Computed values

α-aluminium oxide in R-3c, O(i)-Cl(O), charge +1, C1 symmetry, atom: the defect's O, with 1 O and 2 Al as neighbours by r²SCAN (remark: the structure may be metastable in r2SCAN) -> largest wavenumber from the one-atom partial Hessian (rest of the lattice frozen) 874 1/cm, middle principal Einstein frequency of the atom with the rest of the lattice held fixed 609 1/cm, Einstein wavenumber along the softest principal axis (all other atoms fixed) 340 1/cm
hafnium dioxide in Pca21, Si(Hf)-Al(Hf), charge -3, C1 symmetry, atom: the defect's Si, with 3 O and 1 Hf as neighbours by r²SCAN -> largest wavenumber from the one-atom partial Hessian (rest of the lattice frozen) 544 1/cm, middle principal Einstein frequency of the atom with the rest of the lattice held fixed 497 1/cm, Einstein wavenumber along the softest principal axis (all other atoms fixed) 427 1/cm
zinc monoxide, P(Zn) defect, charge +3, C3v symmetry, atom: the defect's P, with 4 O as neighbours by r²SCAN (remark: further local modes may be missing) -> largest wavenumber from the one-atom partial Hessian (rest of the lattice frozen) 693 1/cm, middle principal Einstein frequency of the atom with the rest of the lattice held fixed 691 1/cm, Einstein wavenumber along the softest principal axis (all other atoms fixed) 675 1/cm
alpha-quartz SiO2 in P3221, F on O's site next to interstitial H, charge 0, C1 symmetry, atom: the defect's H, with 1 Si as neighbours by r²SCAN -> largest wavenumber from the one-atom partial Hessian (rest of the lattice frozen) 2477 1/cm, middle principal Einstein frequency of the atom with the rest of the lattice held fixed 931 1/cm, Einstein wavenumber along the softest principal axis (all other atoms fixed) 892 1/cm